DFT results

Compound	Symmetry	System	Functional	Remark	Surface energy [J/m²]
Rb₂PaF₇ (20-1) surface	C2/c, monoclinic	-	r²SCAN	-	0.24
ordered GaSb₀.₂₅P₀.₇₅ (124) surface	Amm2, orthorhombic	-	r²SCAN+rVV10	-	0.82
Ruddlesden-Popper Sr2TiO4	I4/mmm	(110) surface	r²SCAN	-	1.00
Zr2TcIn	P4/mmm	(001) surface	r²SCAN	-	1.35
NiGeTeO₆ (0001) surface	P312, trigonal	-	r²SCAN+U	-	0.82
Mg₂PN₃ (100) surface	Cmc2₁, orthorhombic	-	r²SCAN+rVV10	-	1.68
MgGe₂Sb₂ (010) surface	Cmcm, orthorhombic	-	r²SCAN+rVV10	-	0.40
Na₂In₂GeS₆ (010) surface	Cc, monoclinic	-	r²SCAN+rVV10	perhaps lowered by a distortion	0.48
Cs₂In₄O₇ (11-22) surface	P-31m, trigonal	-	r²SCAN+rVV10	-	1.00
Sr₂Sn₃O₈ (111) surface	C2/m, monoclinic	-	r²SCAN	-	1.11
Y2Ge5	Pmmn	(001) surface	r²SCAN	-	1.00
Ni₃InGe₂ (30-31) surface	P6/mmm, hexagonal	non-spin-polarized	r²SCAN	-	1.37
RbIrS₂ (10-17) surface	R-3m, rhombohedral	-	r²SCAN+rVV10	-	0.75
YSc₂Te (041) surface	Cmcm, orthorhombic	-	r²SCAN+rVV10	-	1.18
YIr₃P (110) surface	I4mm, tetragonal	-	r²SCAN	-	1.84
MgGa₂SiN₄ (230) surface	Pmn2₁, orthorhombic	-	r²SCAN+rVV10	-	2.13
YBiSe₃ (0001) surface	R3m, rhombohedral	-	r²SCAN+rVV10	may be polar	0.20
BiS₂ (bismuth disulfide)	C2/m, monoclinic	(001) surface plane	r²SCAN+D4	-	0.27
RuAl₃ (111) surface	P4₂/mnm, tetragonal	-	r²SCAN	may be polar	1.72
SiSe (silicon monoselenide)	Pnma, orthorhombic	(101) surface plane	r²SCAN+rVV10	-	0.15
Li₂SrBr₄ (111) surface	Pnma, orthorhombic	-	r²SCAN+rVV10	-	0.35
SrNiAl₄ (130) surface	Cmcm, orthorhombic	non-spin-polarized	r²SCAN	perhaps lowered by a distortion	1.04
Cd3SiO5	P4/nmm	(101) surface	r²SCAN	-	0.94
BeCdGe₂As₄ (100) surface	I-4, tetragonal	-	r²SCAN+rVV10	-	0.75